DFT results

When a (11-20) slab of trigonal Mg2SrP2 [P-3m1] (10.7 Å film) is calculated with r2SCAN, the ionization energy is 4.38 eV.
When orthorhombic Cu5Pd3 [Cmmm] is calculated with WC, the DOS within ~0.4 eV of E_F is 0.513 states/eV per atom.
We ran optPBE-vdW on neutral interstitial selenium in triclinic Cr2MnSe4 [P-1] (28-atom cell) (remark: doubtful) and found that its total magnetization of the cell is 0.451 μ_B and its largest atomic spin magnetic moment is 3.762 μ_B.
When tetragonal In2Pd9La [P4/mmm] is calculated with r²SCAN+SOC, the DOS within ~0.4 eV of E_F is 0.598 states/eV per atom.
When a (101) slab of tetragonal Sn3Nb4 [I4/mmm] (7.0 Å film) is calculated with HISS, the work function φ is 3.71 eV.
We ran r2SCAN on rhombohedral Bi4Ga4CdS [R3m] and found that its computed energy band gap is 0.00 eV.
When zirconium on the strontium site in cubic Ca7Sr [Fm-3m] (1 in 4) is calculated with r2SCAN, the ΔE_sub is 1.73 eV.
When the (100) surface of Ti6Ni2N [C2/m] (5.0 Å film) is calculated with PBEsol, the computed energy band gap is 0.00 eV.
When zinc on the copper site in orthorhombic CuSrO2 (1 in 8) is calculated with PBEsol, the a is 3.565 Å, the cell length b is 16.06 Å, the unit cell dimension c is 3.937 Å, the average bond length at the dopant site (4 nearest neighbors) is 1.964 Å and the ΔV/V (per-atom volumes) is 0.539 %.
We ran r2SCAN on a (010) slab of monoclinic PtBa6S5 [C2/m] (13.4 Å film) and found that its surface energy per unit area is 0.73 J/m².
When hexagonal SnPtMg2 [P6_3/mmc] is calculated with AM05, the DOS within ~0.2 eV of E_F is 0.205 states/eV per atom.
When a neutral In interstitial in InCrGaF6 [C2] (27-atom cell) is calculated with HSE06, the largest host-atom relaxation distance is 1.697 Å.
When Mo substituting for Ti in HfZrTi2N4 [P4/mmm] (1 in 8) is calculated with MS2, the DOS within ~0.4 eV of E_F is 0.442 states/eV per atom.
When monoclinic TiTa3C3Si [Cm] is calculated with PBEsol (remark: without LO-TO splitting), the highest optical phonon frequency at Γ is 756 cm⁻¹.
When a thin (100)-oriented layer of Pd8Nb (about 8 Å thick ({110} on the underlying cubic axes), with Ni for the outermost Pd) is calculated with HSE06, the net magnetization is 0.33 μ_B/atom.
We ran r2SCAN on a (010) slab of orthorhombic Au5PdCa6 [Cmmm] (15.1 Å film) and found that its DOS within ~0.2 eV of E_F is 0.617 states/eV per atom.
When the (100) surface of BaCuPS4 [I-4] (16.9 Å film) is calculated with SCAN+rVV10, the electron affinity is 2.68 eV.
When a (010) slab of orthorhombic Al2Ca3Si2 [Immm] (11.1 Å film) is calculated with r2SCAN, the DOS within ~0.2 eV of E_F is 0.383 states/eV per atom.
When a (10-10) slab of trigonal Zn2CdSe3 [P31m] (12.2 Å film) is calculated with HSE12s+SOC, the ionization energy is 6.25 eV.
When wolframite-type ScTaO4 [P2/c] is calculated with GW (G0W0 from r²SCAN), the computed maximum gap around the Fermi energy is 6.032 eV and the computed HOMO-LUMO energy gap ΔE_HL is 6.032 eV.
When yttrium on the lanthanum site (next to 4 Pd and 8 Si) in orthorhombic PdLa2Si3 [Fmmm] (1 in 8) is calculated with PBEsol, the ΔE_sub is 0.03 eV.
We ran LDA on neutral gallium on the iridium site in rhombohedral GaIr3Y2 [R-3m] (24-atom cell, from the pure elements) (remark: doubtful: it includes the strain energy of another functional's geometry) and found that its E_f is 0.28 eV.
When rhombohedral KClF6 [R-3] is calculated with PBEsol, the K_0 is 15 GPa.
We ran mBEEF on a (101) slab of tetragonal Nb2TiB2 [P4/mbm] (11.5 Å film) and found that its work function φ is 3.66 eV.